{"compound": "Ba2 Fe3 O8 Y1", "space_group": "P4/mmm", "system": "fluorine atom occupying an oxygen lattice site (F_O) (site 3 of 3), 6.25% F", "method": "HSE06", "remark": "not the ground state; doubtful: the cell isn't fully relaxed", "electronic DOS in a window of about ±0.4 eV centered on the Fermi energy [states/eV per atom]": 0.070, "spin polarisation near the Fermi level [%]": -99.41, "total spin moment per cell [μB]": 29, "largest local magnetic moment (spin contribution) [μB]": 4.137}
{"compound": "N2 S1 Sb1 Ti4 (11-20)", "space_group": "P-6m2", "system": "6.4 Å film", "method": "r²SCAN", "work function φ [eV]": 3.83}
{"compound": "Al4 As3 Ga1 P2", "space_group": "I-4m2", "method": "GAM", "harmonic average of the effective mass of holes over crystal directions [m_e]": 0.301}
{"compound": "CsSrF₃ (cesium strontium fluoride)", "space_group": "P4/mbm", "system": "neutral fluorine vacancy (V_F) (4-fold site), 40-atom cell, from the pure elements", "method": "SevenNet-0 (machine-learned potential)", "formation enthalpy [eV]": 4.07}